Simulation summary

Formula & Symmetry & System & Method & Remark & Electron effective mass m* [m0] \\
\hline
Li₄ZrTiO₆ & C2, monoclinic & - & vdW-DF-cx & - & 1.00 \\
In₂Al₃P₃Sb₂ & R3m, rhombohedral & - & HISS & - & 0.16 \\
Sr₂Pb₄I₅Br₇ & Pm, monoclinic & - & rVV10 & - & 0.44 \\
InGaSSe & P3m1, trigonal & 2D form, number of layers: 4 & r2SCAN+D3(BJ) & - & 0.19 \\
Li₂H₆SO₃ & Amm2, orthorhombic & - & HSE06+D3 & - & 0.44 \\
MgSnBr₆ & R3̄, rhombohedral & - & DFT (PBEsol) & doubtful: it relaxed to a cell whose proportions differ from the given one's by over 8% & 0.35 \\
SnZnSSe & P3m1, trigonal & 2D form, number of layers: 2 & rVV10 & - & 0.16 \\
VTeI & P2₁/m, monoclinic & - & rev-vdW-DF2 & doubtful & 1.27 \\